When Ag2CoSnO4 (C2/m) (spins ferromagnetic) is calculated with DFT-PBE, the formation enthalpy is -0.8 eV per atom.